Calculated properties

Crystal; Case; Method; Remark; Result
unsupported 6-cation-layer ZrO2 (100) slab cleaved from the monoclinic P21/c phase; at +1.5% biaxial strain, bare; r2SCAN+rVV10; this method missed its lab check; "deviation of the cation interplanar spacing d_1,2 from its bulk value (planes indexed from the surface, averaged over the two film surfaces) -2.3 %; deviation of the cation interplanar spacing d_2,3 from its bulk value (planes indexed from the surface, averaged over the two film surfaces) 0.2 %; deviation of the cation interplanar spacing d_3,4 from its bulk value (planes indexed from the surface, averaged over the two film surfaces) -0.3 %"
free-standing Hf0.5Zr0.5O2 slab (parent phase: polar orthorhombic Pca21, orientation: (111), cation layers: 6); polar axis c, Hf and Zr in alternate planes, with 1 × (OH⁻ added on the positive face and H⁺ added on the negative face) per 45 Å² cell; r2SCAN+rVV10; not checked against measurements; "interlayer relaxation between cation layers 1 and 2 relative to the bulk (numbered from the positive polar surface) 0.4 %; interlayer relaxation between cation layers 2 and 3 relative to the bulk (numbered from the positive polar surface) -0.2 %; interlayer relaxation between cation layers 3 and 4 relative to the bulk (numbered from the positive polar surface) -0.1 %; interlayer relaxation between cation layers 4 and 5 relative to the bulk (numbered from the positive polar surface) 0.1 %; interlayer relaxation between cation layers 5 and 6 relative to the bulk (numbered from the positive polar surface) -0.4 %"
free-standing HfO2 slab (parent phase: polar orthorhombic Pca21, orientation: (111), cation layers: 8); polar axis c, bare; r2SCAN+rVV10; this method missed its lab check; "interlayer relaxation between cation layers 1 and 2 relative to the bulk (numbered from the positive polar surface) 0.2 %; interlayer relaxation between cation layers 2 and 3 relative to the bulk (numbered from the positive polar surface) 0.6 %; interlayer relaxation between cation layers 3 and 4 relative to the bulk (numbered from the positive polar surface) 0.7 %; interlayer relaxation between cation layers 4 and 5 relative to the bulk (numbered from the positive polar surface) 0.7 %; interlayer relaxation between cation layers 5 and 6 relative to the bulk (numbered from the positive polar surface) 0.7 %; interlayer relaxation between cation layers 6 and 7 relative to the bulk (numbered from the positive polar surface) 0.6 %"